compound  space group  system  theory  remark  result
monoclinic HfO2 (-111) surface after fluorination (18.3 × 10¹⁴ F atoms/cm²)  -  Cl atom (bonded to Al; one of 2 alike) of intact adsorbed AlCl3, coverage 0.76 per nm²  r2SCAN+rVV10  the surface is metastable, as it has a lower form; a bond of the surface opens  bond distance R(Cl–Al) 2.07 Å; vertical distance above the highest heavy atom of the adsorbate-free surface 3.1 Å
clean monoclinic ZrO2(-111) surface  -  surface O atom (bonded to H and 2 Zr; donating an H bond to I; 0.1 Å above the adsorbate-free surface's top heavy atom) beside reacted HI (split into I (on Zr) and H (on O)), coverage 0.75 per nm²  r2SCAN+rVV10  other products may be lower  bond distance R(O–H) 0.97 Å; smallest bonded O–Zr distance 2.17 Å; distance from O to its farthest bonded Zr neighbor 2.19 Å; H···I distance of the donated hydrogen bond 2.89 Å
europium-doped HfO2, monoclinic P21/c polymorph, 18.8% cation-site substitution, 4.69% of O sites vacant as compensation  -  stress-free, one quasi-random Hf26Eu6O61 cell  HSE06  not checked against measurements  shortest pseudocubic lattice parameter 5.218 Å; second-longest pseudocubic lattice parameter 5.223 Å; longest pseudocubic lattice parameter 5.355 Å
amorphous In-Ga-Zn oxide (In:Ga:Zn = 5:1:3)  -  O atom (bonded to 3 In and 1 Zn at 1.97 to 2.25 Å), defect-free, quenched sample 5  LAK on r2SCAN geometries  such values missed their lab check; a learned potential made the glass  C_Q (e²qQ/h) of ¹⁷O -1.86 MHz
4H-SiC  P63mc  Be on Si's site next to Ti on Si's site, 4H polytype, charge 0, spin 1, on the hexagonal site of Si and the quasi-cubic site of Si, about Cs symmetry, nucleus: Ti with 4 C at 1.99 to 2.06 Å, part of the defect, 4.33 Å from the atom with the most spin  r2SCAN on HSE06 geometries  transition-metal guests' couplings missed their lab check; the orbital term is left out, and may be large; in a test radical the isotropic part was over 25% off the all-electron value  A_dip(⁴⁷Ti) (A∥ = A_iso + 2A_dip) -1.76 MHz
amorphous In-Zn-O with In:Zn = 1:2  -  In atom (neighbours O at 2.04, 2.09, 2.09, 2.21 and 2.26 Å; nearest metal Zn at 2.94 Å; 2.78 Å from the defect) at interstitial H (charge +1; as a hydroxyl; nearest metals Zn at 2.3 Å, Zn at 2.4 Å, Zn at 2.5 Å, In at 2.6 Å and Zn at 2.7 Å)  r2SCAN ΔSCF  not checked against measurements; a learned potential made the glass; includes a lasting rearrangement of the glass; without the cell's charged background, about 0.2 eV higher per unit of positive charge  In 3d core-level binding energy shift relative to the In average in the defect-free film 0.13 eV
zinc-blende GaAs  F-43m  zinc–nitrogen defect pair (Zn_Ga–N_As), charge -1, atom: N with 3 Ga at 2.02 Å and 1 Zn at 2.12 Å, part of the defect  HSE06 ΔSCF on r2SCAN geometries  such values missed their lab check; one k-point can split like atoms by about 0.3 eV  N 1s core-level binding energy shift relative to substitutional N on the As site in charge state 0 -0.54 eV
an extra La atom in amorphous SiO2 of ordinary density, built by bond switching  -  Fermi level at mid-gap  r2SCAN  not checked against measurements; the glass is a bond-switching model  q of the most stable charge state 1 e
rearranged form of amorphous Al2O3 with F, then modified (O replaced by 2 F: 0.9 per nm²)  -  recoil ejection of AlF from the surface, kick along the outward normal to the group AlF as a whole with ligands that it shared with its neighbours, which has 3 Al-O, 1 Al-F and 1 F-Al bonds to the surface and whose Al lies 3.95 Å below the highest atom, 1.11 nm² cell at 0 K  r2SCAN  a learned potential made the glass  avg. Bader charge (bonded Al neighbors, pre-kick) 2.50 e; avg. Bader charge (bonded F neighbors, pre-kick) -0.89 e; avg. Bader charge (bonded O neighbors, pre-kick) -1.65 e
the reaction Zn(C2H5)2* → Zn(C2H5)* + C2H5* on Rh(111) precovered with 5.0 C2H5 per nm²  -  1.01 nm² cell  harmonic transition-state theory on rev-vdW-DF2  this method missed its lab check on clean surfaces' barriers; the saddle has no imaginary mode on a rigid slab; getting through the layer probably has a higher barrier; the saddle is mainly another motion than the bond's breaking; may be too fast, as any rise to the separated fragments isn't counted  base-10 logarithm of the reaction probability per incident gas molecule at 300 °C, if not blocked by the layer -2.3
amorphous Ta2O5 with a surface OH concentration of 4.7 per nm²  -  reaction O-H* + O-Zr(C5H5)(NMe2)2* → (O)2Zr(C5H5)(NMe2)* + HNMe2 (later ligand exchange; following O-H* + ZrCp(NMe2)3 → O-Zr(C5H5)(NMe2)2* + HNMe2; the grafted Zr is bonded to one O of the surface; one surface proton has also moved), 1.27 nm² cell  HSE06-D3(BJ)//r2SCAN+rVV10  r2SCAN+rVV10 missed its lab check on barriers; a higher saddle may lie on the way; one patch of a glass that a learned potential made; the forward barrier counts from a state in which a bond has already changed; the saddle covers only a later part of the step; the saddle covers only part of the step; the saddle may be that of another motion; the starting surface has a lower form  reverse barrier height with respect to the products in their adsorbed state 0.71 eV
molecular N2 at an interstitial site in a-Ga2O3  -  mean over sites beside voids  DD-PBE0  a learned potential made the glass; not checked against measurements; a lower hop is often missed; one hop doesn't show how mobile it is  lowest single-hop migration barrier of N2 in charge state 0 2.91 eV
amorphous indium gallium zinc oxide with an atomic ratio of In:Ga:Zn = 1:4:1  -  O atom (bonded to 3 Ga; to 1 In and 3 Ga without the defect; 2.95 Å from the defect) at an O vacancy (charge +2; the missing O was bonded to 2 Ga and 1 Zn; nearest metals Ga at 2.3 Å, Zn at 2.4 Å, Ga at 2.6 Å, Ga at 3.5 Å and Ga at 3.6 Å)  r2SCAN  such values missed their lab check; a learned potential made the glass  C_Q (e²qQ/h) of ¹⁷O 4.68 MHz; EFG asymmetry parameter η 0.61
TiCpCl adsorbed on Si/Ti-terminated Ti5Si3(0001)  -  -  rev-vdW-DF2  the program warned about an electronic state  shortest Ti-Si distance (adsorbate Ti, surface Si) 2.46 Å; shortest bond from adsorbate Ti to surface Ti 2.75 Å; shortest C-Ti distance (adsorbate C, surface Ti) 2.24 Å; shortest H-Ti distance (adsorbate H, surface Ti) 2.12 Å; shortest Cl-Ti distance (adsorbate Cl, surface Ti) 2.43 Å; r_max(Ti–C), adsorbate-internal bonds 2.42 Å
alpha-quartz SiO2  P3_221  copper–tin defect pair (Cu_i–Sn_Si), charge +2, spin 1/2, about C1 symmetry, nucleus: Cu with 4 O at 1.87 to 2.22 Å, part of the defect and with the most spin  DD-PBE0 on HSE06 geometries  transition-metal guests' couplings missed their lab check; much of the isotropic part may be the PAW potential's error; the orbital term is left out, and may be large  isotropic ⁶³Cu HFCC -7.72 MHz
atomic Mo adsorbed on Si-terminated Mo3Si(110) precovered with 17.7 Si per nm²  -  1.35 nm² cell  rev-vdW-DF2  the surface itself rearranges; an adsorbed state may be short-lived; the search may have missed a lower arrangement of the layer  shortest Mo-Si distance (adsorbate Mo, surface Si) 2.39 Å; shortest bond from adsorbate Mo to surface Mo 3.28 Å
Ti(OiPr)4 adsorbed on hydroxylated rutile SnO2(110), with 4.7 terminal OH and 4.7 bridging OH per nm²  -  coverage 0.58 per nm², intact  r2SCAN+rVV10  at best metastable, as a reacted form is lower in r2SCAN+rVV10  shortest adsorbate–surface Ti–O distance 2.23 Å; closest H···O hydrogen-bonding contact, surface O-H as donor 1.40 Å; largest change in Ti–O bond distance upon adsorption 0.103 Å; largest change in C–O bond distance upon adsorption 0.028 Å
an O vacancy holding one H in amorphous In-Zn oxide (In:Zn = 5:1)  -  -  HISS  a learned potential made the glass; not checked against measurements; some of its traps are shallow in r2SCAN, and may ionise in a larger cell; leaves out sites that trap nothing; at some sites another trap is over 1 eV lower  σ[ε(+1/-1)], site-to-site 0.30 eV
O_i near the SiO2/4H-SiC interface on the polar c-plane faces  -  0.6 Å into the amorphous SiO2 from interface 2, the C face, (000-1), of 4H-SiC against SiO2, bonded to 2 Si at charge 0, bonded to 2 Si at charge -2  TASK  one site in one model; a metastable level in HSE06; includes a wider rearrangement of the stack; its rebonding leaves an atom further out short of a bond; the defect moves or rebonds away from this site; the same calculation in HSE06 missed its lab check  0/-1 trap level above the valence band edge of 4H-SiC 2.45 eV
Sc interstitial in hydrogenated amorphous silicon nitride (a-SiN:H, 20 at.% H)  -  charge 0, mean over cells' lowest sites  HSE06 on r2SCAN geometries  not checked against measurements; the glass is a bond-switching model; the guest binds to a flaw of the glass in some cells  incorporation energy relative to an isolated Sc atom -4.37 eV
HNEtMe adsorbed on Si(111), with one H on each top Si atom  -  coverage 0.87 per nm², intact  r2SCAN+rVV10  -  Q_Bader(adsorbate), net 0.00 e; VL shift upon adsorption -0.33 eV
near-interface Si dangling bond with two O and one Si back-bonds at SiO2 on Si(110)  -  1.4 Å into the amorphous SiO2 from interface 1, total charge 0, reaction: Si-H + NH3 → Si-NH2 + H2  RPBE  one path at one site in one model; an end point may not be fully relaxed; not checked against measurements  FS energy vs. lone neutral passivated center and NH3(g) 0.43 eV
Au at the fcc Cu Σ17(410)[001] symmetric tilt grain boundary  -  one solute atom per 0.79 nm²  r2SCAN  this method missed its lab check  E_seg at the most favorable segregation site, relative to a substitutional site in bulk Cu (negative if bound) -0.75 eV
HfB2  P6/mmm  Ni on Hf's site  optB86b-vdW on r2SCAN geometries  not checked against measurements; may not be converged with the cell's size  defect formation energy of dissolved Ni, chemical potentials fixed by bulk Ni and bulk Hf 4.36 eV
Si–N bond cleavage in SiF3-NHSi(CH3)3 (a cluster model of SiCN) by HF together with H3O⁺ in aqueous solution  -  3 further explicit waters, etchant at 1 mol/L, its parts already together, associative path  ωB97M-V/C-PCM//B3LYP-D4  this method missed its lab check; the change with temperature is unreliable; another path, with a much lower barrier, may be taken instead; ωB97M-V's Si-N barriers are far below those from measured etch rates  log10 of the Eyring rate constant per bond (s⁻¹) at 80 °C and 1 M preassociated etchant 2.9
vapor-phase conversion of Pt(CH3)2F4 and Al(CH3)3 into Pt(CH3)3F3 and Al(CH3)2F by exchange of ligands  -  -  transition-state theory with Eckart tunneling on PW6B95-D3(BJ)//ωB97X-D3(BJ)  not checked against measurements; the pair may be trapped as a complex  log₁₀[k∞(100 °C)/(cm³ molec⁻¹ s⁻¹)] -20.3; log₁₀[k∞(200 °C)/(cm³ molec⁻¹ s⁻¹)] -19.4; log₁₀[k∞(300 °C)/(cm³ molec⁻¹ s⁻¹)] -18.7; log₁₀[k∞(400 °C)/(cm³ molec⁻¹ s⁻¹)] -18.2
bixbyite Y2O3  -  vacancy–aluminum defect pair (V_Y–Al_Y), charge -3, on the Y site with 6 O at 2.28 Å and the Y site with 6 O at 2.25 to 2.33 Å, atom: O with 3 Y at 2.14 to 2.25 Å, 2.6 Å from the defect  PBEsol ΔSCF on r2SCAN geometries  such values missed their lab check  EB(O 1s) − EB(O 1s, perfect crystal) -1.41 eV
TiN(111), with a full layer of NH in the places of the next N  -  C atom (bonded to 3 F and C; C-F 1.34 to 1.37 Å, C-C 1.49 Å) of intact adsorbed hexafluoroacetylacetone (enol), coverage 1.08 per nm²  RPBE ΔSCF on r2SCAN+rVV10 geometries  its lab check passed, but had no case like this; an idealized termination; a bond of the surface opens  C 1s binding energy (referenced to the Fermi level, calibrated to one measured line) 292.10 eV
vitreous Zr2Al2O7  -  one Kr atom  transition-state theory on PBE0-D3(BJ) on r2SCAN+rVV10 geometries  not checked against measurements; a learned potential made the glass; uncertain by an order of magnitude or more; a real film may be far more permeable; in some cells the gas only turns or shifts at the saddle, or a lower path may be missing, or what the saddle joins is unconfirmed, or the barrier is only a lower bound for its path  log10 P (P in mol m⁻¹ s⁻¹ Pa⁻¹, dilute gas, 25 °C, median of 5 cells) -116.6; log10 P (P in mol m⁻¹ s⁻¹ Pa⁻¹, dilute gas, 200 °C, median of 5 cells) -78.9; log10 P (P in mol m⁻¹ s⁻¹ Pa⁻¹, dilute gas, 400 °C, median of 5 cells) -59.8
Al-O bond breaking by H3PO4(aq) in Al2O3 modeled as an Al(OH)F(H2O)-OAl(OH)2(H2O) cluster  -  3 further explicit waters, etchant at 1 mol/L, a path on which the metal first binds the new group  ωB97M-V/SMD//B3LYP-D4  this method missed its lab check; the change with temperature is unreliable; the metal has fewer neighbors than in many solids, so may react far more easily than its film; the metal may hold too few waters; ωB97M-V's barriers on metals are below measured ones; forms with a further bridge, which can be much lower, were left out  Gibbs free energy barrier at 80 °C (largest rise from the reactants or any preceding minimum) 62.1 kJ/mol; log10(k_Eyring/s⁻¹) per bond at 80 °C with 1 mol/L etchant 3.7; Gibbs free energy barrier at 160 °C (largest rise from the reactants or any preceding minimum) 63.9 kJ/mol; log10(k_Eyring/s⁻¹) per bond at 160 °C with 1 mol/L etchant 5.3
amorphous In-Ga-Zn oxide (In:Ga:Zn = 5:1:6)  -  O atom (neighbours Zn at 2.00 Å (which has 4 O), Zn at 2.03 Å (4 O), In at 2.18 Å (6 O), In at 2.40 Å (6 O)), defect-free, quenched sample 6  HSE06 ΔSCF on r2SCAN geometries  not checked against measurements; a learned potential made the glass  O 1s core-level binding energy shift relative to the O average in the defect-free film -0.22 eV
reaction MoO2Br2* + Al* → MoO2Br* + AlBr* on Mo(321) precovered with 5.4 Al per nm²  -  1.11 nm² cell  rev-vdW-DF2  this method missed its lab check on clean surfaces' barriers; it may split as it lands  reaction barrier referenced to the separately adsorbed reactants 0.32 eV